Simulation summary

Compound & Case & Method & Remark & Net Bader charge on the adsorbate [e] & Work function change on adsorption [eV] \\
\hline
GaEt3 adsorbed on Mo(110), with half a layer of O in threefold hollows (2×1) & coverage 0.89 per nm², intact & r2SCAN+rVV10 & at best metastable, as a reacted form is lower in r2SCAN+rVV10 & 0.02 & -0.32 \\